Crystal	Symmetry	Method	Enthalpy of formation [eV atom⁻¹]
RbRu2As2	I4/mmm	DFT (r2SCAN)	-0.48